Simulation summary

Q: What does r2SCAN meta-GGA give for an O atom (bonded to 4 In; 3.00 Å from the defect) at interstitial H (charge -1; as H on metal; nearest metals Ga at 1.8 Å, In at 2.1 Å, In at 2.4 Å, In at 3.3 Å and Ga at 3.5 Å) in a-In-Ga-O (cation ratio In:Ga = 1:2) (remark: not checked against measurements; a learned potential made the glass; usually not the lowest form at this charge; includes a lasting rearrangement of the glass; without the cell's charged background, about 0.2 eV higher per unit of positive charge; with the core hole its sign may differ)?
A: The initial-state O 1s binding-energy shift (relative to its element's mean in the defect-free film) is 0.22 eV and the initial-state O 1s binding-energy shift (relative to the same atom without the defect) is -0.14 eV.

Q: What does B3LYP-D4/C-PCM give for the first intermediate in the aqueous cleavage of the Si-Si bond of SiH3-SiH3 (a cluster model of silicon) by NH3 (3 further explicit waters, etchant at 1 mol/L, direct path with no adduct; at this point: with the bond broken and a new group on the center)?
A: The Si-Si distance (bond to the leaving group) is 4.016 Å, the Si-N distance (new bond) is 1.825 Å and the angle between the new bond and the bond to the leaving group is 93 degrees.

Task: estimate the r2SCAN ΔSCF on r2SCAN+rVV10 geometries result for a C atom (in C4H10AlO2; bonded to 3 H and O) of the adsorbed product of the step O-AlMe(OiPr)* + H2O2 → O-Al(OMe)(OiPr)* + H2O (earlier: AlMe2(OiPr) monomer binds at O-H and loses Me as CH4) on hydroxylated α-Al2O3(0001), with 15.3 bridging OH per nm² (coverage 0.73 per nm²) (remark: its lab check passed, but had no case like this; the product may have lower forms).
Answer: core-level C 1s binding energy (from the vacuum level of the adsorbate-free surface, calibrated to one measured line) 290.24 eV

Q: What does transition-state theory on r2SCAN+rVV10 give for one N2 molecule in amorphous GeSe2 (at one cell's bottleneck, centred 2.51 Å from the nearest atom of the undisturbed glass, closest contact N to Se 3.03 Å) (remark: not checked against measurements; a learned potential made the glass; the top is approximate, as no saddle converged; uncertain by an order of magnitude or more; a real film may be far more permeable)?
A: The log10 of the permeability in mol/(m s Pa) (that cell's, dilute gas, 25 °C) is -24.7, the log10 of the permeability in mol/(m s Pa) (that cell's, dilute gas, 200 °C) is -21.0 and the log10 of the permeability in mol/(m s Pa) (that cell's, dilute gas, 400 °C) is -19.0.

Task: estimate the DD-r2SCAN result for germanium incorporated on the silicon sublattice complexed with a hydrogen interstitial defect in 4H-carborundum (quasi-cubic (k) Si site, total magnetic moment 0 μB for q = +1 and 1 μB for q = 0, metastable configuration for q = +1) (remark: one charge is never the lowest (negative U); one vibration describes it poorly; such barriers missed their lab check, and real ones can be far lower).
Answer: classical capture barrier from the configuration-coordinate curves (hole capture at charge 0) 0.03 eV

Q: What does r2SCAN meta-GGA give for sulfur incorporated on the nitrogen sublattice complexed with a fluorine interstitial defect in gallium(III) nitride (charge 0, Cs symmetry, local vibrational mode: the 3rd highest of 7, mostly of atoms other than the defect's F, in a phonon gap)?
A: The share of the mode's kinetic energy (on an N 2.34 Å from the defect's F) is 0.32, the share of the mode's kinetic energy (on an N 2.35 Å from the defect's F) is 0.26 and the share of the mode's kinetic energy (on an S 2.35 Å from the defect's F) is 0.06.

Q: What does PBEsol ΔSCF on r2SCAN+rVV10 geometries give for an N atom (bonded to H, C and N; donating an H bond to O) of intact adsorbed 1,2,4-triazole on hydroxylated anatase TiO$_2$(001) at a terminal OH coverage of 4.7 nm⁻² (at a coverage of 0.78/nm²) (remark: not checked against measurements; the real surface's full reconstruction is left out)?
A: The core-level N 1s binding-energy shift (relative to N bonded to H, C and N in gaseous triazole) is -0.86 eV.

Task: estimate the r2SCAN meta-GGA result for an extra Ag atom in amorphous Zr2Al2O7 (charge +1, mean over cells) (remark: a learned potential made the glass).
Answer: Bader charge of Ag (at the start of migration) 0.64 e, net spin moment (at the start of migration) 0.0 μB, distance from Ag to its nearest atom (at the start of migration) 2.25 Å and strain energy of the glass (at the start of migration) 1.27 eV

Q: What does ωB97M-V/C-PCM//B3LYP-D4 give for cleavage of the Si-N bond of SiF$_2$-NH in ring SiF$_2$NH(SiH$_2$NH)$_3$, a cluster model of silicon nitride, by HF plus H$_3$O⁺ in water (3 additional explicit water molecules, 1 M preassociated etchant, associative pathway) (remark: this method missed its lab check)?
A: The Gibbs energy of the reactant complex relative to the separated reactants (25 °C) is 13.7 kJ/mol, the Gibbs energy of the first transition state relative to the separated reactants (Si-F forms and 2 H transfers, 25 °C) is 40.7 kJ/mol, the Gibbs energy of the first intermediate relative to the separated reactants (adduct, 25 °C) is -0.3 kJ/mol, the Gibbs energy of the second intermediate relative to the separated reactants (adduct, 25 °C) is -30.1 kJ/mol and the Gibbs energy of the product complex relative to the separated reactants (25 °C) is -92.0 kJ/mol.

Q: What does r2SCAN meta-GGA give for a Zn atom (bonded to 5 O; 3.32 Å from the defect) at an O vacancy holding one H (charge -1; as H on metal; the missing O was bonded to 1 In, 1 Ga and 2 Zn; nearest metals Zn at 1.9 Å, Zn at 2.0 Å, Ga at 2.0 Å, In at 2.2 Å and Zn at 2.8 Å) in amorphous phase of In-Ga-Zn-O with 1:3:6 cation stoichiometry (remark: such values missed their lab check; a learned potential made the glass; it may ionize in a larger cell; metals trap two of the electrons, and in HSE06 such forms are almost never as stable as charge +1)?
A: The quadrupole coupling C_Q of ⁶⁷Zn is 12.6 MHz and the field-gradient asymmetry η is 0.63.

Q: What does r2SCAN meta-GGA give for a Zn atom (bonded to 4 O; 3.68 Å from the defect) at an O vacancy (charge +2; the missing O was bonded to 1 Ga and 2 Zn; nearest metals Ga at 1.8 Å, Zn at 2.1 Å, Zn at 2.5 Å, Zn at 3.2 Å and Zn at 3.6 Å) in amorphous Ga-Zn oxide (Ga:Zn = 1:5) (remark: such values missed their lab check; a learned potential made the glass)?
A: The quadrupole coupling C_Q of ⁶⁷Zn is -26.0 MHz and the field-gradient asymmetry η is 0.66.

Q: What does HSE06 hybrid DFT give for a dangling bond on an As atom back-bonded to two Ga atoms close to the As-terminated GaAs(001)/Al$_2$O$_3$ interface (0.7 Å into the GaAs from interface 1, the upper As-terminated (001) face of GaAs against Al2O3, total charge 0, reaction: among the atoms of As-H + HF, a step that breaks As-H and F-H and forms As-As and H-H) (remark: one path at one site in one model; the start was held apart, and is no minimum; not checked against measurements)?
A: The energy of the initial state relative to the neutral passivated site alone and HF in the gas is -0.05 eV.

Q: What does r2SCAN meta-GGA give for an O atom (bonded to 3 In; 2.44 Å from the defect) at an O vacancy holding one H (charge -1; as H on metal; the missing O was bonded to 4 In; nearest metals In at 1.8 Å, In at 1.9 Å, In at 2.1 Å, In at 2.8 Å and Ga at 3.7 Å) in amorphous phase of In-Ga-Zn-O with 5:1:3 cation stoichiometry (remark: not checked against measurements; a learned potential made the glass; it may ionize in a larger cell; metals trap two of the electrons, and in HSE06 such forms are almost never as stable as charge +1; without the cell's charged background, about 0.2 eV higher per unit of positive charge; with the core hole its sign may differ)?
A: The initial-state O 1s binding-energy shift (relative to its element's mean in the defect-free film) is -0.65 eV and the initial-state O 1s binding-energy shift (relative to the same atom without the defect) is -0.25 eV.

Q: What does r2SCAN+rVV10 give for the band of the rock of CH3 bonded to C (mixed with the wag of CH2 bonded to C and Zn; the 2nd highest in wavenumber of 5 such; one mode per cell) at the reacting site after the step ZnEt2 → ZnEt* + Et* on pristine Mo(110) (slab model with a cell area of 1.1 nm²) (remark: such values missed their lab check in r2SCAN+rVV10; the product may have lower forms)?
A: The harmonic wavenumber is 1143 cm-1 and the harmonic wavenumber with D in place of H is 945 cm-1.

Task: estimate the LAK on r2SCAN geometries result for an O atom (bonded to 2 Ga and 1 Zn; 3.69 Å from the defect) at an O vacancy (charge +2; the missing O was bonded to 2 Ga and 1 Zn; nearest metals Ga at 2.0 Å, Ga at 2.1 Å, Zn at 2.5 Å, Ga at 3.3 Å and Ga at 3.4 Å) in a-Ga-Zn-O (cation ratio Ga:Zn = 1:1) (remark: such values missed their lab check; a learned potential made the glass).
Answer: quadrupole coupling C_Q of ¹⁷O 4.58 MHz

Task: estimate the r2SCAN molecular dynamics result for a recoiling P atom in indium(III) phosphide (space group F-43m, No. 216) (E$_{recoil}$ = 10.9 eV, single run, T = 0 K, N = 144 atoms, CN = 4 (In), PKA direction [0.75 0.4 1], 54° off the PKA→In bond vector, impact parameter b = 1.4 Å to P 3.9 Å ahead).
Answer: number of vacant In sites left 0.00, number of vacant P sites left 0.00, number of atoms left out of place (interstitial, shifted or on another element's site) 2, number of atoms that took a like atom's site 1 and final distance of the struck atom from its site 3.9 Å

Q: What does r2SCAN meta-GGA give for a Ga atom (with a share of the trapped electrons; neighbours O at 1.87, 1.87 and 1.94 Å; nearest metal Ga at 2.39 Å; 1.63 Å from the defect) at an O vacancy with one H 2.2 Å away (charge -1; as H on metal; the missing O was bonded to 2 Ga and 1 Zn; the metals nearest to the vacant site are Ga at 1.6 Å, Ga at 1.7 Å, Zn at 2.4 Å, Ga at 3.0 Å and Ga at 3.1 Å) in a-Ga-Zn-O (cation ratio Ga:Zn = 5:1) (remark: not checked against measurements; a learned potential made the glass; metals trap two of the electrons; without the cell's charged background, about 0.2 eV higher per unit of positive charge; with the core hole its sign may differ)?
A: The initial-state Ga 1s binding-energy shift (relative to its element's mean in the defect-free film) is 0.10 eV and the initial-state Ga 1s binding-energy shift (relative to the same atom without the defect) is -0.04 eV.

Q: What does HISS give for a beryllium substitutional complexed with an oxygen substitutional in carbon (space group Fd-3m, No. 227) (M$_{tot}$ = 0 μ_B at q = 0, M$_{tot}$ = 1 μ_B at q = -1) (remark: such values missed their lab check)?
A: The relaxation energy (charge 0, from the geometry of charge -1) is 0.81 eV, the Huang Rhys factor (charge 0, from the geometry of charge -1) is 11, the effective phonon energy (charge 0, along the 0/-1 configuration coordinate) is 73 meV, the relaxation energy (charge -1, from the geometry of charge 0) is 1.80 eV, the Huang Rhys factor (charge -1, from the geometry of charge 0) is 21 and the effective phonon energy (charge -1, along the 0/-1 configuration coordinate) is 85 meV.

Task: estimate the harmonic transition-state theory on RPBE//rev-vdW-DF2 result for the reaction C2H6* → C2H5* + H* on Al/Cu-terminated η2-CuAl(001) (axes b < c < a).
Answer: log10 of the backward rate constant in s⁻¹ (300 °C, per site at unit coverages) 0.7 and log10 of the reaction probability per collision from the gas (300 °C) -16.0

Task: estimate the HSE06 hybrid DFT result for strontium incorporated on the zirconium sublattice complexed with tantalum incorporated on the zirconium sublattice in baddeleyite (zirconium oxide) (charge -2, spin 1/2, about C1 symmetry, nucleus: Sr with 7 O at 2.29 to 2.48 Å, part of the defect, 3.36 Å from the atom with the most spin).
Answer: quadrupole coupling eQVzz/h of ⁸⁷Sr 41.3 MHz, field-gradient asymmetry η 0.61 and net spin on the atom (in its Voronoi cell) 0.000 electrons

Q: What does r2SCAN meta-GGA give for CuI (space group F-43m) (in tension along [100], other stresses relaxed)?
A: The true tensile stress (at 15% tensile strain) is 4.75 GPa, the true tensile stress (at 17.5% tensile strain) is 5.66 GPa, the true tensile stress (at 20% tensile strain) is 6.53 GPa, the true tensile stress (at 22.5% tensile strain) is 7.40 GPa, the true tensile stress (at 25% tensile strain) is 8.26 GPa and the true tensile stress (at 27.5% tensile strain) is 9.06 GPa.

Task: estimate the PBEsol on HSE06 geometries result for hafnium incorporated on the germanium sublattice complexed with hafnium incorporated on the germanium sublattice in quartz-type germanium oxide (charge +1, spin 1/2, about C1 symmetry, nucleus: Hf with 5 O at 1.92 to 2.28 Å, part of the defect, 2.13 Å from the atom with the most spin) (remark: a lower, rearranged state exists; the isotropic part lacks core polarization).
Answer: isotropic ¹⁷⁷Hf hyperfine coupling a -28.8 MHz and axial ¹⁷⁷Hf hyperfine coupling b (A∥ = a + 2b) -0.26 MHz

Q: What does HSE06 on r2SCAN geometries give for an O atom (bonded to 2 In, 1 Ga and 1 Zn; 3.24 Å from the defect) at interstitial H (charge -1; as a hydroxyl; nearest metals Zn at 2.4 Å, Ga at 2.5 Å, Ga at 2.5 Å, Ga at 2.6 Å and Zn at 3.3 Å) in amorphous phase of In-Ga-Zn-O with 2:1:3 cation stoichiometry (remark: such values missed their lab check; a learned potential made the glass; metals trap two of the electrons, and in HSE06 such forms are almost never as stable as charge +1; includes a lasting rearrangement of the glass)?
A: The quadrupole coupling C_Q of ¹⁷O is -4.44 MHz.

Task: estimate the r2SCAN meta-GGA result for a Ga atom (bonded to 4 O at 1.79 to 1.92 Å) in a-In-Ga-O (cation ratio In:Ga = 1:5) (defect-free, melt-quenched sample 3) (remark: such values missed their lab check; a learned potential made the glass).
Answer: quadrupole coupling C_Q of ⁷¹Ga 14.3 MHz and field-gradient asymmetry η 0.58